Simulation summary

Formula & Symmetry & Method & Result \\
\hline
Ag$_4$Zn$_5$Ga$_2$ & C2/m, #12 & r2SCAN & volume-specific absorption cross-section σ$_{abs}$/V of a small sphere in H₂O (400–700 nm) 8.1 μm²/μm³; volume-specific absorption cross-section σ$_{abs}$/V of a small sphere in H₂O (700–1350 nm) 2.2 μm²/μm³ \\
Ga$_5$As$_3$Te$_3$ & Pmm2, #25 & HSE06 & computed electronic band gap 0.40 eV \\
LiRuCl$_6$ & C2/m, #12 & r2SCAN+rVV10 & conduction-band effective mass 3.70 m_e \\
Ba$_2$LaAl$_2$As$_4$ & C2/m, #12 & r2SCAN+rVV10 & average Bader charge of Ba 1.29 e; average Bader charge of La 1.60 e; average Bader charge of Al 1.84 e; average Bader charge of As -1.96 e \\
KPaS$_3$ & R$\bar{3}$, #148 & r2SCAN+rVV10 & volume 29.6 Å3/atom \\
C$_9$H$_{10}$O$_4$ & P$\bar{1}$, #2 & r2SCAN+rVV10 shifted to the HSE06 gap & lowest photon energy with direct absorption coefficient α$_{dir}$ ≥ 1 μm⁻¹ 4.16 eV; computed E$_{onset}$ − E$_g$ 0.01 eV; lowest photon energy with direct absorption coefficient α$_{dir}$ ≥ 10 μm⁻¹ 4.21 eV; direct optical absorption coefficient α at λ = 589 nm 0.00 per μm; theoretical maximum power conversion efficiency of a 0.5 μm thick solar cell from direct absorption 0.0 % \\
YNiCuIn & F$\bar{4}$3m, #216 & r2SCAN & ΔH$_f$ -0.34 eV/atom \\
ZrTa$_5$C$_6$ & C2/m, #12 & r2SCAN & ε″ (interband, 3 eV) 5.6; ε″ (interband, 5 eV) 16 \\
GeSi$_7$O$_{16}$ & P3$_1$21, #152 & r2SCAN & Ge 4s orbital occupancy per atom 0.5; centre of gravity of the occupied Ge 4s states with respect to the top of the valence band -7.95 eV; Ge 4p orbital occupancy per atom 1.0; centre of gravity of the occupied Ge 4p states with respect to the top of the valence band -4.42 eV; Si 3p orbital occupancy per atom 0.9; centre of gravity of the occupied Si 3p states with respect to the top of the valence band -4.44 eV \\
Nb5RuIr4 & P4/mmm & r2SCAN & elastic modulus c$_{11}$ 391 GPa; elastic modulus c$_{12}$ 163 GPa; elastic modulus c$_{13}$ 226 GPa; elastic modulus c$_{33}$ 408 GPa; elastic modulus c$_{44}$ 112 GPa; elastic modulus c$_{66}$ 46.4 GPa \\
CaV$_2$O$_4$ & P1, #1 & r2SCAN+U & elastic modulus c$_{45}$ -5.2 GPa; elastic modulus c$_{46}$ 4.2 GPa; elastic modulus c$_{56}$ 21.7 GPa \\
ZnFeO(AsO$_4$) & P2$_1$2$_1$2$_1$, #19 & HSE06 & computed electronic band gap 3.58 eV \\
BaPdPtAl & R3m, #160 & r2SCAN & ε″ (interband, 3 eV) 9.1; ε″ (interband, 5 eV) 3.7 \\
TaNbSi$_4$ & C2/m, #12 & r2SCAN & perceptual lightness L* 75; a* coordinate in CIELAB color space 1; b* coordinate in CIELAB colour space 2; CIELAB chroma 2 \\
PdAuSb & I4mm, #107 & r2SCAN & ħω_p (intraband, unscreened) 6.74 eV; smallest principal value of unscreened ħω_p 5.98 eV; position of the lowest plasmon resonance 15.32 eV; quasi-static Q$_{LSPR}$ (−ε$_1$/ε$_2$) at 633 nm 0.13; fraction of incident sunlight absorbed by an opaque specimen 34 %; luminous transmittance of a 10 nm thick film 21 % \\
Na2MgI2Br2 & Cmmm & r2SCAN+rVV10 & I 5p orbital occupancy per atom 5.7; centre of gravity of the occupied I 5p states with respect to the top of the valence band -1.10 eV; Br 4p orbital occupancy per atom 5.7; centre of gravity of the occupied Br 4p states with respect to the top of the valence band -1.80 eV \\